DFT results

## Sc2Sb2Se4TeS, nanosheet
PET-MAD-S 1.6+D3(BJ) (machine-learned potential) results
remark: doubtful: the cell and its end members may not have kept one structure
energy of mixing from ScSbSe2Te and ScSbSe2S as such sheets: -5.778 meV/atom

## Sc4Sb4Se8TeS3, nanosheet
LDA results
remark: doubtful: it includes the strain energy of another functional's geometry
energy of mixing from ScSbSe2Te and ScSbSe2S as such sheets: -2.427 meV/atom